2H-AlN, Sb-on-Al substitution by DD-RSH-CAM => shortest Sb–N separation, defect charge -2 2.13 Å, Sb dopant offset from the lattice site at q = -2 0.40 Å, shortest Sb–N separation, defect charge -4 2.32 Å, Sb dopant offset from the lattice site at q = -4 0.53 Å